Simulation summary

Hg₃SnS₄ [No. 215], ε_biax = +2% in the (001) plane; v2-sregTM (remark: doubtful); directional harmonic mean hole mass ⟨1/mh*⟩⁻¹: 1.164 m_0
C₁₀H₁₀Br₂CdN₆O₂ [No. 2], fixed C₁₀H₁₀Cl₂CdN₆O₂ cell; vdW-DF2 (remark: doubtful); directional harmonic mean hole mass ⟨1/mh*⟩⁻¹: 1.651 m_0